DFT results

Formula & Functional & Remark & r2SCAN energy of NH₃ fragments coadsorbed on neighboring sites [eV] \\
\hline
(100) perovskite YTiO₃ surface & DFT (r2SCAN) & on (100), N next to Ti and Y, H to O & -1.25 \\